We ran r2SCAN+rVV10 on the reaction SiHCl3(g) → SiCl3* + H* (dissociative adsorption) at neighbouring atoms of two dimers in one row (bare Si and bare Si) on clean Si(001)-(2×1) (slab model with a 2.36 nm² lateral cell) (remark: the path was followed in a higher electronic state) and found that its zero-point correction to ΔE_rxn, from the separated reactants to the product is 0.02 eV.